First-principles data

Co2Zn2Ge (P-3m1) by DFT-HSE06 -> mean density of states in a window of roughly ±0.2 eV centred on EF 0.371 states/eV per atom
tetragonal VIr2Zn (#123) by DFT (LDA) -> mean density of states in a window of roughly ±0.2 eV centred on EF 0.768 states/eV per atom, average band velocity magnitude at EF 4.874 10⁵ m/s